SnTi3NiMgO10 [P2/m, no. 10] was studied in hybrid DFT (HSE06), where its volume equals 12 Å³ per atom. Hf2Sb [I4/mmm, no. 139] was studied in DFT (r2SCAN), where its volume equals 22 Å³ per atom. Within r²SCAN+rVV10, SnLa3O2 [I4/mmm, no. 139] is found to have a volume of 23 Å³ per atom. Within DFT (r2SCAN), AlV2B6 [P6/mmm, no. 191] is found to have a volume of 8 Å³ per atom. Within DFT (r2SCAN), V3Mg3O8 [R-3m, no. 166] is found to have a volume of 10 Å³ per atom. SnLa3CsTe3 [P2_1/m, no. 11] was studied in DFT (r2SCAN), where its volume equals 40 Å³ per atom. La3Si4 [Immm, no. 71] was studied in DFT (r2SCAN), where its volume equals 24 Å³ per atom. GaZnAsTe [P-3m1, no. 164] was studied in r²SCAN+rVV10, where its volume equals 26 Å³ per atom. W2TiSc [Fm-3m, no. 225] was studied in DFT (r2SCAN), where its volume equals 17 Å³ per atom. Within DFT (r2SCAN), Zr19LuSb12N3Br [P312, no. 149] is found to have a volume of 21 Å³ per atom. GaZnPt2 [P4/mmm, no. 123] was studied in DFT (r2SCAN), where its volume equals 14 Å³ per atom. Within DFT (r2SCAN), AlSr3LiAs2Se2 [P2/m, no. 10] is found to have a volume of 26 Å³ per atom.